Computed values

Compound; Space group; Method; Result; measured
orthorhombic Ca2Cu4Ga5; Immm; r²SCAN; "width of hyperbolic range 0.00 eV; mean interband ε2 from 800 to 2500 nm 43"; -
tetragonal SrCaLa2Ru; P4/mmm; r²SCAN; "field gradient Vzz (Ru) -11.4 ×10²¹ V/m²; field gradient's asymmetry (Ru) 0.00; quadrupole coupling size (Ru) 127 MHz; highest NQR line (Ru) 38.2 MHz"; -
tetragonal La2AgBi; P4/mmm; r2SCAN+rVV10; "reflectance (450 nm) 45 %; reflectance (550 nm) 45 %; reflectance (633 nm) 44 %; reflectance (650 nm) 45 %"; -
cubic NiCo5Te8; F-43m; r2SCAN + spin-orbit coupling; spin magnetisation 0.06 T; -
tetragonal Sc4Sb2N; I4/mmm; r²SCAN; "sizes of spin moments (with spin-orbit coupling, Sc) 0.17 μB; net spin moment (with spin-orbit coupling) 1.41 μB per formula unit"; -
trigonal TlHgScBr6; P312; r2SCAN+rVV10; distance to the next valence band 0.53 eV; -
Cu2MoO4; Fddd; r²SCAN; volume 14.7 Å³/atom; -
Y2SiO5; P21/c; r²SCAN; "hole mass (along b) 1.8 m_e; hole mass (at 2° from c) 3.5 m_e"; -
hexagonal Ca2Rh12Si7; P-6; r²SCAN; states at the Fermi level 0.46 per eV per atom; -
hexagonal ScIr3B2; P6/mmm; r²SCAN; "mean Bader charge (Sc) 1.59 e; mean Bader charge (Ir) -0.61 e; mean Bader charge (B) 0.12 e"; -
orthorhombic Ca3IBr5; Cmmm; r2SCAN+rVV10; "nearest neighbours (Ca–Br) 2.86 Å; nearest neighbours (Ca–I) 3.06 Å"; -
tetragonal Ti2Ni2Ga; P4_2/mnm; r²SCAN; "absorption of a small sphere in water (400 to 700 nm) 12 μm²/μm³; absorption of a small sphere in water (700 to 1350 nm) 3.8 μm²/μm³"; -
monoclinic BiHgSbS4; C2/m; r2SCAN+rVV10; volume 25.2 Å³/atom; -
monoclinic LiNpTi2O8; C2/m; r²SCAN; "energy above hull 79 meV/atom; cohesive energy 6.06 eV/atom; density 5.62 g/cm³; formation energy with spin-orbit coupling -2.923 eV/atom"; -
monoclinic Li3Pm2DyTe6; C2/m; r2SCAN+rVV10; "electron mass (along b) 0.36 m_e; electron mass (along a) 0.36 m_e; electron mass (normal to the ab plane) 0.45 m_e"; -
3R-MoS2; R3m; r2SCAN+rVV10; "bulk over shear modulus 1.46; longitudinal sound speed 4.73 km/s; transverse sound speed 2.83 km/s; mean sound speed 3.13 km/s; Debye temperature 356 K; minimum lattice thermal conductivity 0.84 W/(m K)"; "MoS2 (P63/mmc): Debye temperature = 290 K (calorimetric, Debye fit near T = 0.3 theta); MoS2 (molybdenite, P63/mmc): longitudinal speed of sound = 3.9 km/s, transverse speed of sound = 1.85 km/s"